Calculated properties

compound & symmetry & system & functional & remark & principal ¹⁷O hyperfine value (smallest in size) [MHz] & principal ¹⁷O hyperfine value (middle in size) [MHz] & principal ¹⁷O hyperfine value (largest in size) [MHz] & core-polarization part of the isotropic ¹⁷O hyperfine coupling [MHz] \\
\hline
anatase TiO2 & I41/amd & Al on Ti's site next to Y on Ti's site, charge -1, spin 1/2, about Cs symmetry, nucleus: O with 1 Al at 2.03 Å, 1 Ti at 2.16 Å and 1 Y at 2.34 Å, with the most spin & HSE06 & this charge is never the stable one & 80.5 & 82.7 & -313 & 112 \\
monoclinic ZrO2 & P21/c & Si on Zr's site next to Si on Zr's site, charge +1, spin 1/2, about C1 symmetry, nucleus: O with 1 Si at 1.65 Å and 2 Zr at 2.18 to 2.72 Å, 2.13 Å from the atom with the most spin & HSE06 & - & -14.1 & -15.3 & -188 & 48.8 \\
HfZrO$_4$ (HZO) & Pc & H-Y pair (H$_{\mathrm{i}}$–Y$_{\mathrm{Hf}}$), polar orthorhombic phase, Hf and Zr in alternate (001) planes, charge +1, spin 1/2, about C1 symmetry, nucleus: O with 2 Zr at 2.08 to 2.15 Å, 1 Hf at 2.17 Å and 1 Y at 3.06 Å, 2.74 Å from the atom with the most spin & HSE06 & - & 0.10 & 0.38 & -21.7 & 6.15 \\
m-hafnium oxide & - & Ti-F pair (TiHf–FO), charge 0, spin 1/2, on the O site with 3 Hf at a mean 2.08 Å, about C1 symmetry, nucleus: O with 1 Ti at 2.00 Å and 2 Hf at 2.04 to 2.11 Å, 2.0 Å from the atom with the most spin & HSE06 & - & 2.36 & 5.59 & 5.94 & -0.76 \\
beta-gallium oxide & C2/m & K on the Ga site (KGa), charge +1, spin 3/2, on the Ga site with 4 O at a mean 1.84 Å, about C1 symmetry, nucleus: O with 3 Ga at 1.86 to 2.05 Å, 5.41 Å from the atom with the most spin & HSE06 & a lower, rearranged state exists & -6.08 & -6.10 & -41.1 & 9.92 \\
alpha-Al2O3 & R-3c & C on Al's site next to Zn on Al's site, charge +2, spin 1, about C1 symmetry, nucleus: O with 3 Al at 1.86 to 2.06 Å, 2.73 Å from the atom with the most spin & HSE06 & - & 34.0 & 34.4 & -143 & 49.6 \\
InGaZnO$_4$ (IGZO) & P2/m & Li-Li pair (LiZn–LiZn), Ga and Zn ordered in rows, charge -1, spin 1/2, about Cs symmetry, nucleus: O with 1 Li at 1.95 Å and 3 In at 2.12 to 2.14 Å, 2.87 Å from the atom with the most spin, mean of 2 alike & HSE06 & - & -0.38 & -0.60 & -12.6 & 3.09 \\
MgO & Fm-3m & Al on Mg's site next to B on Mg's site, charge +1, spin 1/2, about Cs symmetry, nucleus: O with 1 Al at 1.91 Å and 4 Mg at 1.99 to 2.17 Å, 2.76 Å from the atom with the most spin, mean of 2 alike & HSE06 & - & -37.8 & -37.9 & -51.0 & 2.71 \\